DFT results

1. orthorhombic NiPtSi$_{2}$ in Pmc2$_{1}$, No. 26, -2.25% equibiaxial strain in (001): GGA-PBE longest distance from Si to its first shell of neighbours 2.756 Å, strain normal to the (001) plane 2.188 %
2. Co4GeTi in P-6m2: r²SCAN (remark: doubtful: it includes the strain energy of another functional's geometry) formation energy 0.0 eV per atom
3. orthorhombic Pt$_{3}$Cs$_{2}$S$_{2}$Se$_{2}$ in Fmm2, No. 42, -1.5% uniaxial deformation along [100]: HSE06@PBE theoretical smallest direct gap 2.515 eV
4. cubic aluminium trifluoride in Pm-3m, No. 221, -1% equibiaxial strain in (001): LDA energy relative to the unstrained cell 2.814 meV/atom, mean in-plane stress, positive in tension -3.916 GPa
5. tetragonal AlIn$_{2}$N$_{3}$ in I-4m2, No. 119: MACE-MPA-0+D3(BJ) (machine-learned potential) volume 14 Å³ per atom
6. monoclinic ZnMg$_{5}$O$_{6}$ in C2/m, No. 12, -2.4% uniaxial deformation along [100]: LDA hole mass (harmonic mean over directions) 1.742 m_e, energy relative to the unstrained cell 4.833 meV/atom, uniaxial stress, positive in tension -7.262 GPa
7. CdMg2Bi2 in P-3m1: GGA-PBEsol density 6.822 g/cm³, mean distance to the nearest neighbour 2.982 Å, lattice constant a 4.681 Å, lattice constant c 7.428 Å, mean distance from the Cd site to its 6 nearest neighbours 3.156 Å
8. rhombohedral Sr$_{4}$La in R-3m, No. 166: PET-OMAD-S (machine-learned potential) bulk modulus 14 GPa
9. MoCoS$_{2}$Se$_{2}$, isolated sheet, ΔL/L$_{0}$ = +3% along the in-plane direction orthogonal to a shortest lattice vector, other dimensions clamped: GGA-PBE mean distance to the nearest neighbour 2.356 Å, height between the outermost atoms 3.155 Å, shortest distance from Co to its first shell of neighbours 2.271 Å, longest distance from Co to its first shell of neighbours 2.474 Å
10. orthorhombic AsTaF$_{8}$ in Cmmm, No. 65, at p = 2 GPa: HSE06@PBE theoretical smallest direct gap 4.407 eV
11. tetragonal AlTi$_{2}$La$_{3}$O$_{9}$ in P4/mmm, No. 123, at p = 16 GPa: r²SCAN theoretical band gap 0.0 eV
12. orthorhombic BiInAg in Imm2, No. 44, -1% uniaxial deformation along [010]: PBE+D3(BJ) density of states within about 0.2 eV of the Fermi level 0.439 states/eV per atom, mean Fermi velocity 9.121 10⁵ m/s, uniaxial stress, positive in tension -0.347 GPa
13. 3C-SiC in F-43m, +1% biaxial strain in the (001) plane: GGA-PBEsol density 3.175 g/cm³, mean distance to the nearest neighbour 1.896 Å, shortest distance from C to its first shell of neighbours 1.896 Å, longest distance from C to its first shell of neighbours 1.896 Å, strain normal to the (001) plane -0.713 %; vs measured: unstrained SiC (β, F-43m): density 3.2 g/cm³ (powder)
14. cubic MnNaH$_{3}$ in Pm-3m, No. 221, +1.5% (111) biaxial strain, out-of-plane dimension fixed: HSE (remark: not the ground state) largest spin moment on one atom 4.218 μB
15. hexagonal MoSeTe in P-6m2, No. 187, -1% equibiaxial strain in (0001): PBE+D3(BJ) (remark: without LO-TO splitting) highest zone-center phonon 340 cm⁻¹
16. cubic perovskite GeTiO$_{3}$: SevenNet-l3i5 (machine-learned potential) longitudinal speed of sound in a polycrystal 8.069 km/s, transverse speed of sound in a polycrystal 4.180 km/s, elastic Debye temperature 613.8 K
17. C15 V$_{2}$Zr, +1.2% equibiaxial strain in (001): MACE-MPA-0 (machine-learned potential) lowest optical phonon at the zone centre (negative if imaginary) -46.62 cm⁻¹
18. orthorhombic ordered W$_{0.75}$Mo$_{0.25}$Se$_{2}$ in Imm2, No. 44, +0.5% equibiaxial strain in (001): LDA (remark: doubtful) electron effective mass 0.50 electron masses
19. rock-salt AlP in Fm-3m: PET-OMAD-S (machine-learned potential) shear modulus (Hill average) 47.07 GPa, Young's modulus (Hill average) 124.3 GPa, energy relative to the wurtzite structure 198.0 meV/atom, Poisson's ratio (Hill average) 0.320, longitudinal speed of sound in a polycrystal 7.662 km/s, transverse speed of sound in a polycrystal 3.941 km/s
20. Zn2SSe in P3m1: r²SCAN theoretical band gap 1.9 eV
21. Pt2BeGa in Fm-3m: r²SCAN formation energy -0.6 eV per atom
22. CaSrO4 in I422, +3% uniaxial strain along [001]: GW (G₀W₀@PBEsol) theoretical band gap 4.8 eV
23. orthorhombic Zr$_{2}$SrBaO$_{6}$ in Amm2, No. 38, -1.5% (001) biaxial strain, out-of-plane dimension fixed: LDA mean in-plane stress, positive in tension -6.560 GPa
24. cubic cobalt monoaluminide in P2$_{1}$3, No. 198: r²SCAN (remark: doubtful) spin polarisation near the Fermi level -33.70 %, largest spin moment on one atom 0.765 μB